{"formula": "rhombohedral Li3Ag3Sn2", "sg": "No. 160", "xc": "r²SCAN", "incompressibility [GPa]": 60}
{"formula": "triclinic Pb2Te5", "sg": "No. 1", "xc": "r2SCAN+rVV10", "heat of formation [eV per atom]": -0.18}
{"formula": "cubic LiPd6Ge", "sg": "No. 225", "xc": "r²SCAN", "heat of formation [eV per atom]": -0.32}
{"formula": "orthorhombic Mg13In3", "sg": "No. 38", "xc": "r²SCAN", "mean atomic volume [Å³/atom]": 22.7}
{"formula": "monoclinic Be2Sn2As3P", "sg": "No. 5", "xc": "G₀W₀@r2SCAN", "calculated G₀W₀ gap [eV]": 1.53}
{"formula": "tetragonal Li2BaSiS4", "sg": "No. 121", "xc": "G0W0 with spin-orbit coupling", "calculated bandgap energy [eV]": 4.65}
{"formula": "monoclinic ZnN2H4Te", "sg": "No. 4", "case": "scheme: MBD-FI, parts: layers", "xc": "HSE06+MBD-FI (on r2SCAN+rVV10's structures)", "E_exf (HSE06+MBD-FI) [meV/Å^2]": 21.9}
{"formula": "orthorhombic Sc3InS6", "sg": "No. 43", "xc": "r2SCAN+rVV10", "density [g/cm³]": 3.42, "decomposition energy (negative if stable) [meV/atom]": 35, "cohesive energy Ec [eV per atom]": 5.19}
{"formula": "InSb2Se", "sg": "P4/mmm", "case": "(110) surface", "xc": "GGA-PBEsol", "workfunction [eV]": 4.29}
{"formula": "trigonal Ge2P2Se5 (10-10)", "sg": "No. 164", "xc": "r2SCAN+rVV10", "remark": "perhaps lowered by a distortion", "surface energy [J m-2]": 0.22}
{"formula": "Rb2HfF6", "sg": "P-3m1", "xc": "r²SCAN", "density [g/cm³]": 4.99, "decomposition energy (negative if stable) [meV/atom]": -20, "cohesive energy Ec [eV per atom]": 5.16}
{"formula": "tetragonal Fe8Ni", "sg": "No. 139", "xc": "GGA-PBEsol", "magnetic moment [μB/atom]": 2.19}
{"formula": "CuAu-ordered In0.5Ga0.5Sb", "sg": "No. 115", "case": "O_i center", "xc": "the study of a defect (r2SCAN+rVV10, against HSE06's band edges)", "ΔHf of the defect at EF = E_VBM + Eg/2 in its most favorable growth limit [eV]": 1.99, "interstitial formation energy at mid-gap (elemental reference) [eV]": -1.31}
{"formula": "cubic TaNb6Sb", "sg": "No. 200", "xc": "GGA-PBEsol", "density [g/cm³]": 9.95, "decomposition energy (negative if stable) [meV/atom]": -3, "D(EF) [per eV per atom]": 0.46}
{"formula": "δ-SrSiO3", "lab value": "SrSiO3 (C2/c): formation enthalpy -1633.9 kJ/mol (298 K)", "xc": "HSEsol", "heat of formation [eV per atom]": -3.19}
{"formula": "monoclinic K2Zn(NH2)4", "sg": "No. 14", "xc": "derived from HSE06, and from the study of self-trapping (r2SCAN, with the carrier's self-interaction removed)", "calculated band gap Eg less the depth of the STH state [eV]": 1.96}
{"formula": "scheelite-type SrMoO4", "xc": "r²SCAN", "magnetic moment [μB/atom]": 0.00}
{"formula": "tetragonal Ni2Zn5", "sg": "No. 127", "xc": "r²SCAN", "density [g/cm³]": 8.03, "decomposition energy (negative if stable) [meV/atom]": 40, "cohesive energy Ec [eV per atom]": 2.53, "D(EF) [per eV per atom]": 0.37}
{"formula": "trigonal Lu2CoGa3", "sg": "No. 164", "xc": "r2SCAN+rVV10", "modulus of elasticity in shear [GPa]": 66, "Young's modulus [GPa]": 162}
{"formula": "tetragonal Ti5Si2Sb", "sg": "No. 140", "xc": "GGA-PBEsol", "magnetic moment [μB/atom]": 0.00}
{"formula": "NiAsS", "sg": "P213", "case": "(100) surface", "xc": "RPBE", "RPBE-calculated nitrogen adsorption energy ΔE_N* [eV]": 1.95}
{"formula": "rhombohedral RbLaSe2", "sg": "No. 166", "xc": "G0W0 with spin-orbit coupling", "calculated bandgap energy [eV]": 3.50}
{"formula": "monoclinic MgMo2O7", "sg": "No. 14", "case": "S_i center", "xc": "r²SCAN", "binding energy of an extra sulfur atom to the host lattice [eV]": -1.45, "excess volume of the cell with one added S atom over the pristine cell [Å^3]": 13.0, "change in total magnetization of the cell upon insertion of one S atom [μB]": 0.00}
{"formula": "orthorhombic Y2W3Ge4", "sg": "No. 62", "xc": "r²SCAN", "mean atomic volume [Å³/atom]": 17.6}
{"formula": "Sc3Ag4Al4", "sg": "Immm", "case": "(103) surface", "xc": "LDA", "surface energy [J m-2]": 1.45}
{"formula": "tetragonal Cu2MgSiTe4", "sg": "No. 121", "xc": "DD-r2SCANH with spin-orbit coupling", "calculated bandgap energy [eV]": 1.42}
{"formula": "monoclinic Fe2Co13", "sg": "No. 12", "xc": "r²SCAN", "heat of formation [eV per atom]": -0.01}
{"formula": "tetragonal Sc2Mo", "sg": "No. 129", "xc": "r²SCAN", "modulus of elasticity in shear [GPa]": 46, "Young's modulus [GPa]": 115}
{"formula": "tetragonal ordered GeTe0.8Se0.2 (112)", "sg": "No. 139", "xc": "r2SCAN+rVV10", "remark": "perhaps lowered by a distortion", "surface energy [J m-2]": 0.33}
{"formula": "orthorhombic Cs3Au2 (100)", "sg": "No. 62", "xc": "RPBE", "remark": "relaxed again to a c axis 9% longer than its try's", "RPBE-calculated hydrogen adsorption energy ΔE_H* [eV]": -0.07}
{"formula": "orthorhombic Y2Cu2Zn (112)", "sg": "No. 71", "xc": "r²SCAN", "workfunction [eV]": 3.51}
{"formula": "tetragonal Y5Al3C4", "sg": "No. 127", "xc": "r²SCAN", "density [g/cm³]": 4.56, "decomposition energy (negative if stable) [meV/atom]": 10, "cohesive energy Ec [eV per atom]": 5.67, "D(EF) [per eV per atom]": 0.35}